Q: What does ωB97M-V//r2SCAN+rVV10 give for trimethyl(pyrrolidino)silane adsorbed on amorphous HfO2 with 6.7 OH per nm² (coverage 0.84 per nm², intact) (remark: not checked against measurements; one small patch, and a learned potential made the glass)?
A: The energy of adsorption, negative when adsorption is favorable is -1.43 eV.

Task: estimate the RPBE//rev-vdW-DF2 result for surface-bound Mo(NH<sub>3</sub>)(CO)<sub>2</sub> on (001)-oriented, Mo/N-terminated beta-phase Mo<sub>2</sub>N (remark: the same calculation in rev-vdW-DF2 missed its lab check; the surface itself rearranges).
Answer: formation energy E<sub>f</sub> with respect to solid molybdenum and gaseous CH<sub>4</sub>, H<sub>2</sub>O, NH<sub>3</sub> and H<sub>2</sub> 2.99 eV

Q: What does r2SCAN+rVV10 give for a Cl atom (bonded to Ta; Cl-Ta 2.26 Å; one of 2 alike) of intact adsorbed TaCl5 on (110) surface of molybdenum with a 2×1 superstructure of oxygen in threefold hollows at half-monolayer coverage (coverage 0.89 per nm²) (remark: at best metastable, as a reacted form is lower)?
A: The height relative to the topmost heavy atom of the surface before adsorption is 2.7 angstrom.

Task: estimate the HISS result for B on Si's site next to interstitial H in beta-Si3N4 (P63/m) (net spin 0 μB at charge 0 and 1 μB at charge -1, in a metastable form at charge -1) (remark: it has rearranged away from the named sites; one charge is never the lowest (negative U); one vibration describes it poorly; such barriers missed their lab check, and real ones can be far lower).
Answer: classical thermal barrier for electron capture from the 1D configuration-coordinate model, starting charge state 0 0.08 eV and Marcus barrier for conduction-band electron capture by the 0 charge state 0.06 eV

Task: estimate the ωB97M-V//ωB97X-D3(BJ) result for the gas-phase dissociation AlCl3(NHMe2)⁺ (in loosely held pieces) → AlCl3⁺ + HNMe2 (remark: not checked against measurements).
Answer: dissociation energy (T = 0 K) 3.60 eV

Q: What does ωB97M-V/SMD//B3LYP-D4 give for the second intermediate in the aqueous cleavage of the Si-O bond of SiF3-OSiH3 (a cluster model of SiO2) by water (helped by H2SO4) (3 further explicit waters, etchant at 1 mol/L, its parts already together, associative path; at this point: adduct)?
A: The WBI(Si–O_leaving) is 0.63, the IAO partial charge of the central Si is 2.01 e and the IAO charge on the leaving O is -0.98 e.

Task: estimate the PBEsol result for an adsorbed gold cluster of 2 atoms on clean ZrN(100) (lowest form found, unreacted with the surface) (remark: the same calculation in r2SCAN+rVV10 missed its lab check).
Answer: energy released per atom when isolated adatoms aggregate into the cluster (positive if exothermic) 0.04 eV, dissociation energy for loss of one atom as an isolated adatom 0.07 eV, energy per atom relative to the bulk metal 0.47 eV and cluster binding energy per atom with respect to atoms in vacuum (> 0 if bound) 3.27 eV

Task: estimate the transition-state theory on ωB97M-V//r2SCAN+rVV10 result for the reaction O-Zr(C5H5)(NMe2)2* + NH3 → O-Zr(C5H5)(NH2)(NMe2)* + HNMe2 (co-reactant's ligand exchange; following O-H* + ZrCp(NMe2)3 → O-Zr(C5H5)(NMe2)2* + HNMe2; the grafted Zr is bonded to one O of the surface) on silanol-terminated SiO<sub>2</sub>(101) in the α-cristobalite structure, α<sub>OH</sub> = 4.9 OH/nm² (single silanols only) (1.63 nm² cell) (remark: r2SCAN+rVV10 missed its lab check on barriers; a barrierless path may exist; a higher saddle may lie on the way; a lower path may exist; other bonds change too; the products lie above the transition state).
Answer: log10 of the reaction rate per free site in s⁻¹ from the gas at 1 Torr and 100 °C 1.6, log10 of the reaction rate per free site in s⁻¹ from the gas at 1 Torr and 200 °C 1.4, log10 of the reaction rate per free site in s⁻¹ from the gas at 1 Torr and 300 °C 1.4 and log10 of the reaction rate per free site in s⁻¹ from the gas at 1 Torr and 400 °C 1.3

Task: estimate the binary-encounter-Bethe (BEB) theory on Hartree-Fock orbitals with an ωB97M-V threshold result for gaseous Ru(EtCp)Me(CO) (name: carbonyl(ethylcyclopentadienyl)(methyl)ruthenium) (remark: not checked against measurements; Hartree-Fock's electronic state may differ from DFT's).
Answer: σ<sub>max</sub> (total electron-impact ionization) 26.5 Å² and electron energy at the peak of the ionisation cross section 78 eV

Task: estimate the HSE06 result for YReB<sub>4</sub> (Pbam) (r2SCAN structure, axes c < a < b).
Answer: mean Fermi velocity v<sub>F</sub> 4.10 ×10⁵ m/s

Task: estimate the r2SCAN ΔSCF on r2SCAN+rVV10 geometries result for a Si atom (in SiH3; bonded to 3 H, and to O of the surface) of the adsorbed product of the step O-H* + Si2H6 → O-SiH3* + SiH4 on hydroxylated α-Al<sub>2</sub>O<sub>3</sub>(0001) (15.3 bridging OH/nm²) (coverage 0.73 per nm²) (remark: its lab check passed, but had no case like this; the product may have lower forms).
Answer: silicon 2p3/2 ionisation energy referred to the adsorbate-free surface's vacuum level after calibration against a single measured line 105.59 eV

Q: What does scalar-relativistic ωB97M-V give for an isolated pair of neutral Br and Sn atoms (lowest electronic state found, head-on collision, by centre-of-mass energy) (remark: not checked against measurements)?
A: The apsis of the collision at 1000 eV is 0.672 angstrom and the apsis of the collision at 3000 eV is 0.4741 angstrom.